Computed values

With r²SCAN+rVV10, we obtain for ordered CdTe0.25Se0.75 (P-43m) a shear modulus of 14 GPa and a Young's modulus of 39 GPa. With r2SCAN meta-GGA, we obtain for Bi7As9O24 (P1) a shear modulus of 21 GPa and a Young's modulus of 49 GPa. With r²SCAN+rVV10, we obtain for Cu3BaGeO (I4/mmm) a shear modulus of 43 GPa and a Young's modulus of 112 GPa. With r2SCAN meta-GGA, we obtain for sulvanite-type VCu3Te4 a shear modulus of 21 GPa and a Young's modulus of 52 GPa. With r2SCAN meta-GGA, we obtain for Pa2Ra2O7 (Fd-3m) a shear modulus of 53 GPa and a Young's modulus of 138 GPa. Calculations on IrMg (Pm-3m) with r²SCAN+rVV10 yield a shear modulus of 72 GPa and a Young's modulus of 188 GPa. Calculations on Fe8Y23SbO48 (P1) with r²SCAN+U yield a shear modulus of 63 GPa and a Young's modulus of 165 GPa. With r2SCAN meta-GGA, we obtain for Ir3Mg2Si (P63/mmc) a shear modulus of 69 GPa and a Young's modulus of 186 GPa.